First-principles data

We ran r²SCAN+rVV10 on a Ga atom (bonded to 3 C, and to 3 Ru of the surface) of intact adsorbed GaMe3 on Ru(0001) (clean surface) (coverage = 0.99/nm2) (remark: at best metastable, as a reacted form is lower) and found that its shortest Ga–C bond length is 2.02 angstrom, its d_max(Ga–C) is 2.03 angstrom, its Ga–Ru bond length to the surface is 2.58 angstrom and its Δz above the uppermost heavy atom of the adsorbate-free surface is 2.1 angstrom.